Calculations on Sc16Ni4KGe4Te16 (P2/m, No. 10) with r2SCAN+rVV10 yield a crystal elongation from the Wulff construction of 1.01, an equilibrium morphology flatness of 5.49, a relative area of the most exposed facet family in the Wulff construction of 75 %, a mean surface energy of the equilibrium morphology of 0.37 J m⁻², a formation energy ΔEf for a 5 nm crystallite of -1.129 eV atom⁻¹ and a sphericity of the equilibrium crystal shape of 0.58.